Formula; Space group; Method; Result
Ba5Ge4; C2/m; r2SCAN meta-GGA; "real part of the dielectric function at 633 nm 5.8; imaginary dielectric function ε2(633 nm) 15"
C11H8Cl2N2OS; P-1; r²SCAN+rVV10; "elastic stiffness constant C24 -12.0 GPa; elastic stiffness constant C25 -0.1 GPa; elastic stiffness constant C26 -1.4 GPa; elastic stiffness constant C34 -4.7 GPa; elastic stiffness constant C35 0.2 GPa; elastic stiffness constant C36 -0.1 GPa"
LaPt2SnSi; P4/nmm; r2SCAN meta-GGA; "PDOS(EF) of lanthanum 5d orbitals per eV per atom of La 0.77; PDOS(EF) of lanthanum 4f orbitals per eV per atom of La 0.10; PDOS(EF) of platinum 5d orbitals per eV per atom of Pt 0.34; PDOS(EF) of tin 5s orbitals per eV per atom of Sn 0.085; PDOS(EF) of tin 5p orbitals per eV per atom of Sn 0.29; PDOS(EF) of silicon 3p orbitals per eV per atom of Si 0.50"
tetragonal Ba2F8LaTl; I-4m2; r2SCAN meta-GGA; cell volume per atom 19 Å³ per atom
monoclinic C17H12O3S; P2_1; HSE06 hybrid DFT; "calculated minimum vertical gap between the valence and conduction bands 1.93 eV; calculated SOC-corrected band gap 1.80 eV"
trigonal Co3La14Pt6; P3m1; r2SCAN meta-GGA; "DOS at the Fermi level (SOC included) 0.91 per eV per atom; cohesive energy including spin-orbit coupling 4.96 eV/atom"
rhombohedral AgCuGa2; R3m; r2SCAN meta-GGA; "mean atoms-in-molecules (AIM) basin volume for Cu 13.5 Å^3; mean atoms-in-molecules (AIM) basin volume for Ag 17.3 Å^3; mean atoms-in-molecules (AIM) basin volume for Ga 15.3 Å^3"
tetragonal FeIrNb14; P4/mmm; r2SCAN meta-GGA; DOS at EF 0.82 per eV per atom
stannite CuGaSe4Zn2; I-42m; r2SCAN meta-GGA; "bulk modulus divided by modulus of rigidity 2.17; longitudinal elastic wave velocity (vl) 4.49 km s⁻¹; transverse acoustic velocity 2.40 km s⁻¹; Debye velocity 2.68 km s⁻¹; Debye characteristic temperature 283 K; minimum lattice contribution to the thermal conductivity 0.65 W/(m K)"
monoclinic Ba2Mg6Zn; C2/m; r2SCAN meta-GGA; "elastic stiffness constant C44 12.3 GPa; elastic stiffness constant C55 18.6 GPa; elastic stiffness constant C66 11.3 GPa; elastic stiffness constant C15 3.8 GPa; elastic stiffness constant C25 -1.1 GPa; elastic stiffness constant C35 -6.0 GPa"
tetragonal LiPS4Zn; I-4; r²SCAN shifted to the HSE06 gap; "n∞ 2.16; ε∞ 4.68; real refractive index (589 nm) 2.24; Δn(λ → ∞) 0.064; refractive-index anisotropy at 589 nm 0.066; V-number 22"
tetragonal Au4Ge3La2Sn; P-4m2; r2SCAN meta-GGA; "distance between the nearest gold and germanium atoms 2.50 angstrom; distance between the nearest gold and tin atoms 2.74 angstrom; distance between the nearest lanthanum and germanium atoms 3.36 angstrom"